DFT results

| crystal | space group | system | theory | remark | E_surf [J m-2] |
|---|---|---|---|---|---|
| (10-10)-oriented RuIr2NiAl4 surface | R-3m | d_slab = 6.0 Å | SevenNet-0 (machine-learned potential) | - | 2.20 |
| (110)-oriented Fe3MnPtNi surface | P4mm | d_slab = 3.6 Å | r2SCAN meta-GGA | doubtful: it includes the strain energy of another functional's geometry | 1.95 |
| (110)-oriented Pt2AgZn surface | P4/mmm | d_slab = 4.0 Å | PET-MAD-S 1.6 (machine-learned potential) | - | 1.59 |
| wurtzite AlP | P63mc | (10-10) surface, 10.1 Å film | AM05 | doubtful: it includes the strain energy of another functional's geometry | 0.79 |